First-principles data

DFT (r2SCAN) run on Fe3C (space group P6322), neutral O interstitial, 24-atom cell, from the pure elements finished: formation enthalpy = -1.05 eV
MS0 run on Y2Sc3GaN6 (space group #12), Vac_Sc^{0} defect (site 2 of 2), vs. pure elements, 36 atoms/cell (remark: doubtful: it includes the strain energy of another functional's geometry) finished: formation enthalpy = 9.41 eV
DFT (r2SCAN) run on YZr3Al8 (space group #160), Vac_Zr^{0} defect (next to 12 Al, 3 Y and 1 Zr), vs. pure elements, 36 atoms/cell finished: formation enthalpy = 1.87 eV
r2SCAN+rVV10 run on TiSi4C5 (space group Imm2), neutral Si-on-Ti antisite, 50-atom cell, from the pure elements (remark: doubtful: it includes the strain energy of another functional's geometry) finished: formation enthalpy = -0.60 eV
MACE-MPA-0 (machine-learned potential) run on HfRe3S4Te4 (space group #160), Hf_i^{0} defect, vs. pure elements, 24 atoms/cell finished: formation enthalpy = 0.32 eV
OFR2 run on SrMgPd2Ga (space group #119), Vac_Pd^{0} defect, vs. pure elements, 25 atoms/cell (remark: doubtful: it includes the strain energy of another functional's geometry) finished: formation enthalpy = 1.48 eV
hybrid DFT (HSE06) run on KNa2SbCl6 (space group #146), Vac_Cl^{0} defect (4-fold site), vs. pure elements, 30 atoms/cell (remark: doubtful: it includes the strain energy of another functional's geometry) finished: formation enthalpy = 2.59 eV
OFR2 run on Ca2RhPd (space group #225), H_i^{0} defect, vs. pure elements, 32 atoms/cell (remark: doubtful: it includes the strain energy of another functional's geometry) finished: formation enthalpy = -0.82 eV